Calculated properties

gaseous ZrClBr3, name: tribromochlorozirconium by binary-encounter-Bethe (BEB) theory on G0W0 levels//ωB97X-D3(BJ) (remark: not checked against measurements) -> electron-impact total ionization cross section (TICS) at 100 eV 18.8 Å², electron-impact total ionization cross section (TICS) at 200 eV 14.2 Å², electron-impact total ionization cross section (TICS) at 500 eV 8.01 Å², electron-impact total ionization cross section (TICS) at 1000 eV 4.77 Å²
gaseous InCl3(NMe3), name: trichloro(trimethylamine)indium by binary-encounter-Bethe (BEB) theory on G0W0 levels//ωB97X-D3(BJ) (remark: not checked against measurements) -> electron-impact total ionization cross section (TICS) at 100 eV 24.3 Å², electron-impact total ionization cross section (TICS) at 200 eV 19.3 Å², electron-impact total ionization cross section (TICS) at 500 eV 11.4 Å², electron-impact total ionization cross section (TICS) at 1000 eV 6.94 Å²
gaseous TeO2Br2, name: dibromodioxotellurium by binary-encounter-Bethe (BEB) theory on G0W0 levels//ωB97X-D3(BJ) (remark: not checked against measurements) -> electron-impact total ionization cross section (TICS) at 100 eV 14.2 Å², electron-impact total ionization cross section (TICS) at 200 eV 11.3 Å², electron-impact total ionization cross section (TICS) at 500 eV 6.61 Å², electron-impact total ionization cross section (TICS) at 1000 eV 3.99 Å²
gaseous SnCl4(PMe3), name: tetrachloro(trimethylphosphine)tin by binary-encounter-Bethe (BEB) theory on G0W0 levels//ωB97X-D3(BJ) (remark: not checked against measurements) -> electron-impact total ionization cross section (TICS) at 100 eV 29.1 Å², electron-impact total ionization cross section (TICS) at 200 eV 22.2 Å², electron-impact total ionization cross section (TICS) at 500 eV 12.6 Å², electron-impact total ionization cross section (TICS) at 1000 eV 7.52 Å²
gaseous tBuCl, name: tert-butyl chloride by binary-encounter-Bethe (BEB) theory on G0W0 levels//ωB97X-D3(BJ) (remark: not checked against measurements) -> electron-impact total ionization cross section (TICS) at 100 eV 14.5 Å², electron-impact total ionization cross section (TICS) at 200 eV 11.4 Å², electron-impact total ionization cross section (TICS) at 500 eV 6.57 Å², electron-impact total ionization cross section (TICS) at 1000 eV 3.95 Å²
gaseous RuO2Cl2, name: dichlorodioxoruthenium by binary-encounter-Bethe (BEB) theory on G0W0 levels//ωB97X-D3(BJ) (remark: not checked against measurements) -> electron-impact total ionization cross section (TICS) at 100 eV 13.8 Å², electron-impact total ionization cross section (TICS) at 200 eV 11.4 Å², electron-impact total ionization cross section (TICS) at 500 eV 6.87 Å², electron-impact total ionization cross section (TICS) at 1000 eV 4.22 Å²
gaseous RhCl4, name: rhodium tetrachloride by binary-encounter-Bethe (BEB) theory on G0W0 levels//ωB97X-D3(BJ) (remark: not checked against measurements) -> electron-impact total ionization cross section (TICS) at 100 eV 18.1 Å², electron-impact total ionization cross section (TICS) at 200 eV 14.3 Å², electron-impact total ionization cross section (TICS) at 500 eV 8.36 Å², electron-impact total ionization cross section (TICS) at 1000 eV 5.05 Å²
gaseous TiCl3(OSiMe3), name: trichloro(trimethylsiloxo)titanium by binary-encounter-Bethe (BEB) theory on G0W0 levels//ωB97X-D3(BJ) (remark: not checked against measurements) -> electron-impact total ionization cross section (TICS) at 100 eV 26.6 Å², electron-impact total ionization cross section (TICS) at 200 eV 20.9 Å², electron-impact total ionization cross section (TICS) at 500 eV 12.2 Å², electron-impact total ionization cross section (TICS) at 1000 eV 7.34 Å²
gaseous BaF2, name: barium difluoride by binary-encounter-Bethe (BEB) theory on G0W0 levels//ωB97X-D3(BJ) (remark: not checked against measurements; too low, as an outer core shell is left out) -> electron-impact total ionization cross section (TICS) at 100 eV 6.38 Å², electron-impact total ionization cross section (TICS) at 200 eV 5.45 Å², electron-impact total ionization cross section (TICS) at 500 eV 3.43 Å², electron-impact total ionization cross section (TICS) at 1000 eV 2.14 Å²
gaseous ScHCl2, name: dichlorohydridoscandium by binary-encounter-Bethe (BEB) theory on G0W0 levels//ωB97X-D3(BJ) (remark: not checked against measurements) -> electron-impact total ionization cross section (TICS) at 100 eV 10.5 Å², electron-impact total ionization cross section (TICS) at 200 eV 8.10 Å², electron-impact total ionization cross section (TICS) at 500 eV 4.66 Å², electron-impact total ionization cross section (TICS) at 1000 eV 2.80 Å²
gaseous InOF, name: fluorooxoindium by binary-encounter-Bethe (BEB) theory on G0W0 levels//ωB97X-D3(BJ) (remark: not checked against measurements) -> electron-impact total ionization cross section (TICS) at 100 eV 7.30 Å², electron-impact total ionization cross section (TICS) at 200 eV 6.46 Å², electron-impact total ionization cross section (TICS) at 500 eV 4.20 Å², electron-impact total ionization cross section (TICS) at 1000 eV 2.67 Å²